Computed values

PBEsol ΔSCF on r2SCAN+rVV10 geometries predicts that Si(100)-(2×1), with one NH2 and one H on each dimer, and every NH2 on the same side of the row has a Si 2p3/2 core ionization energy at an interior site around 6 Å deep (from the vacuum level, calibrated to one experimental peak) of 103.39 eV.